Calculations on the gas-phase dissociative electron attachment e⁻ + BMe3(AsH3) → BMe2(AsH3)⁻ (rearranged) + CH3 with PBE0-D3(BJ)//ωB97X-D3(BJ) (remark: not checked against measurements) yield a thermochemical reaction threshold ΔE(0 K) of 0.47 eV.
Calculations on the gas-phase dissociative electron attachment e⁻ + AlCl2(OH) → AlCl2 + OH⁻ with PBE0-D3(BJ)//ωB97X-D3(BJ) (remark: not checked against measurements) yield a thermochemical reaction threshold ΔE(0 K) of 3.59 eV.
Calculations on the gas-phase dissociative electron attachment e⁻ + SnMe2(CF3) → SnMe(CF3)⁻ + CH3 with r2SCAN-D4//ωB97X-D3(BJ) (remark: not checked against measurements) yield a thermochemical reaction threshold ΔE(0 K) of -0.03 eV.
With r2SCAN-D4//ωB97X-D3(BJ), we obtain for the gas-phase dissociative ionization e⁻ + CoCl2(PH3) → CoCl(PH3)⁺ + Cl + 2 e⁻ (remark: not checked against measurements) a thermochemical reaction threshold ΔE(0 K) of 11.27 eV.
Calculations on the gas-phase dissociative ionization e⁻ + RhCp(CO) → Rh(CO) + Cp⁺ + 2 e⁻ with PBE0-D3(BJ)//ωB97X-D3(BJ) (remark: not checked against measurements; a ground state's spin is unsure) yield a thermochemical reaction threshold ΔE(0 K) of 11.15 eV.
Calculations on the gas-phase electron-impact dissociative ionization RhH(CO)<sub>2</sub> + e⁻ → CO⁺ + RhH(CO) + 2e⁻ with B2GP-PLYP-D3(BJ)//ωB97X-D3(BJ) (remark: not checked against measurements) yield a thermochemical reaction threshold ΔE(0 K) of 15.74 eV.
Calculations on the O<sub>2</sub>CH⁺ (isomerized) + Cu + 2e⁻ channel in electron-impact ionization of gas-phase Cu(O<sub>2</sub>CH) with PBE0-D3(BJ)//ωB97X-D3(BJ) (remark: not checked against measurements) yield a thermochemical reaction threshold ΔE(0 K) of 10.98 eV.
With PBE0-D3(BJ)//ωB97X-D3(BJ), we obtain for the gas-phase dissociative electron attachment e⁻ + MoCl3(NEtMe) → MoCl3 + NEtMe⁻ (remark: not checked against measurements) a thermochemical reaction threshold ΔE(0 K) of 2.34 eV.
Calculations on the gas-phase dissociative ionization e⁻ + HCO → CO + H⁺ + 2 e⁻ with PBE0-D3(BJ)//ωB97X-D3(BJ) (remark: not checked against measurements) yield a thermochemical reaction threshold ΔE(0 K) of 14.50 eV.
Calculations on the gas-phase dissociative electron attachment e⁻ + Si(OH)3(OMe) → Si(OH)2(OMe) + OH⁻ with r2SCAN-D4//ωB97X-D3(BJ) (remark: not checked against measurements) yield a thermochemical reaction threshold ΔE(0 K) of 3.99 eV.
Calculations on the gas-phase dissociative ionization e⁻ + Si(CH2Ph)F3 → Si(CH2Ph)F2 + F⁺ + 2 e⁻ with r2SCAN-D4//ωB97X-D3(BJ) (remark: not checked against measurements) yield a thermochemical reaction threshold ΔE(0 K) of 24.36 eV.
Calculations on the gas-phase ion-pair formation e⁻ + Rh(EtCp)2 → Rh(EtCp)⁺ + EtCp⁻ + e⁻ with r2SCAN-D4//ωB97X-D3(BJ) (remark: not checked against measurements) yield a thermochemical reaction threshold ΔE(0 K) of 8.47 eV.
With B2GP-PLYP-D3(BJ)//ωB97X-D3(BJ), we obtain for the reaction MoSCl(g) + e⁻ → MoS⁺(g) + Cl(g) + 2e⁻ (remark: not checked against measurements; spin-contaminated) a thermochemical reaction threshold ΔE(0 K) of 11.89 eV.
With ωB97M-V//ωB97X-D3(BJ), we obtain for the reaction H<sub>2</sub>NCH<sub>2</sub>CH<sub>2</sub>NH<sub>2</sub>(g) + e⁻ → NH<sub>2</sub>CH<sub>2</sub>CH<sub>2</sub>⁻(g) + NH<sub>2</sub>(g) (parent molecule: ethylenediamine) (remark: not checked against measurements) a thermochemical reaction threshold ΔE(0 K) of 3.42 eV.
With r2SCAN-D4//ωB97X-D3(BJ), we obtain for the gas-phase dissociative ionization e⁻ + triaz → CH3CHNNNCH(CH3)2 + CH3⁺ + 2 e⁻ (parent molecule: the neutral radical of the 1,3-diisopropyltriazenido ligand) (remark: not checked against measurements) a thermochemical reaction threshold ΔE(0 K) of 11.50 eV.
With r2SCAN-D4//ωB97X-D3(BJ), we obtain for the gas-phase dissociative electron attachment e⁻ + AsH(NMe2) → As(NMe2)⁻ + H (remark: not checked against measurements) a thermochemical reaction threshold ΔE(0 K) of 2.10 eV.
With CCSD(T)//ωB97X-D3(BJ), we obtain for the H⁻ + BBr<sub>2</sub>⁺ ion-pair channel of gas-phase BHBr<sub>2</sub> under electron impact (remark: not checked against measurements) a thermochemical reaction threshold ΔE(0 K) of 10.79 eV.
Calculations on the gas-phase dissociative electron attachment e⁻ + Ru(chd)(CO) → Ru(CO)⁻ + chd (chd: 1,3-cyclohexadiene) with ωB97M-V//ωB97X-D3(BJ) (remark: not checked against measurements) yield a thermochemical reaction threshold ΔE(0 K) of 1.55 eV.
With B2GP-PLYP-D3(BJ)//ωB97X-D3(BJ), we obtain for Cl⁺ fragment ion production via e⁻ + AlCl2Br → AlClBr + Cl⁺ + 2e⁻ in the gas phase (remark: not checked against measurements) a thermochemical reaction threshold ΔE(0 K) of 17.73 eV.
Calculations on the reaction Ge(GeH<sub>3</sub>)Cl<sub>3</sub>(g) + e⁻ → Ge(GeH<sub>3</sub>)Cl<sub>2</sub>⁺(g) + Cl(g) + 2e⁻ with B2GP-PLYP-D3(BJ)//ωB97X-D3(BJ) (remark: not checked against measurements) yield a thermochemical reaction threshold ΔE(0 K) of 11.28 eV.
With r2SCAN-D4//ωB97X-D3(BJ), we obtain for the gas-phase dissociative ionization e⁻ + SnH3(NHtBu) → SnH2(NHtBu) + H⁺ + 2 e⁻ (remark: not checked against measurements) a thermochemical reaction threshold ΔE(0 K) of 16.47 eV.
With PBE0-D3(BJ)//ωB97X-D3(BJ), we obtain for the gas-phase ion-pair formation e⁻ + GeH3(NEtMe) → GeH3⁻ + NEtMe⁺ (rearranged) + e⁻ (remark: not checked against measurements) a thermochemical reaction threshold ΔE(0 K) of 6.53 eV.
With CCSD(T)//ωB97X-D3(BJ), we obtain for the Al⁺ + SH⁻ ion-pair channel in electron collisions with gas-phase Al(SH) (remark: not checked against measurements) a thermochemical reaction threshold ΔE(0 K) of 7.61 eV.
Calculations on the gas-phase dissociative ionization e⁻ + CoOF → CoO⁺ + F + 2 e⁻ with B2GP-PLYP-D3(BJ)//ωB97X-D3(BJ) (remark: not checked against measurements) yield a thermochemical reaction threshold ΔE(0 K) of 13.76 eV.